DFT results

Crystal & Symmetry & Method & Atomic volume [Å³ per atom] \\
\hline
Sr-Y compound SrY & Cmmm & PBEsol+U & 38.1 \\